| compound | system | functional | remark | lowest empty level of the top half of the slab, measured from vacuum [eV] |
|---|---|---|---|---|
| (0001)-oriented β-Si3N4 whose surface, originally holding 6.0 F and 6.0 NH per nm², has lost 1.3 N/nm² and gained 3 F for every N lost | 1.50 nm² cell | HSE06//r²SCAN+rVV10 | a rebuilt layer, which a real surface needn't reach | -1.24 |